Computed values

| compound | symmetry | system | theory | result |
|---|---|---|---|---|
| orthorhombic BaAu₂SiSe₄(001) surface | I222 | 12.4 Å film | hybrid DFT (HSE06) | mean distance to the nearest neighbour 2.466 Å; distance between the film's outermost nuclei 11.37 Å; shortest distance between two atoms 2.293 Å |
| monoclinic AlBiSe (aluminum bismuth selenide) | P2₁/m | sheet, 2 layers | HSE06+D3 | mean distance to the nearest neighbour 2.538 Å; height between the outermost atoms 9.341 Å; mean spacing of the layers 6.166 Å |
| ZrNb2C2 | Immm | (100) surface, 8.1 Å film | DFT (r2SCAN) | mean distance to the nearest neighbour 2.140 Å; distance between the film's outermost nuclei 6.328 Å; shortest distance between two atoms 2.084 Å |
| monoclinic Cs₂SrZn₂Se₄ (cesium strontium zinc selenide) | C2/m | (110) facet, 12.2 Å film | hybrid DFT (HSE06) | mean distance to the nearest neighbour 2.731 Å; distance between the film's outermost nuclei 12.20 Å; shortest distance between two atoms 2.303 Å |
| cubic PtSbTe(001) surface | P2₁3 | 13.1 Å film | DFT (r2SCAN) | mean distance to the nearest neighbour 2.685 Å; distance between the film's outermost nuclei 11.62 Å; shortest distance between two atoms 2.652 Å |
| orthorhombic Sc₂ZrN₃ (scandium zirconium nitride) | Immm | (001) facet, 14.3 Å film | DFT (r2SCAN) | mean distance to the nearest neighbour 2.186 Å; distance between the film's outermost nuclei 12.56 Å; shortest distance between two atoms 2.119 Å |
| BaPdGe₃ (barium palladium germanide) | - | (100) film, about 9 Å thick, with Pt for the outermost Pd | DFT-PBEsol | mean distance to the nearest neighbour 2.666 Å; height between the outermost atoms 6.947 Å; distance from a replaced site to the nearest atom of the rest of the film 2.437 Å |
| PdNb2S4Se2 | C2/m | sheet, 1 layer | r2SCAN+D3(BJ) | mean distance to the nearest neighbour 2.427 Å; height between the outermost atoms 3.538 Å; lattice constant a 3.309 Å; lattice constant b 18.42 Å |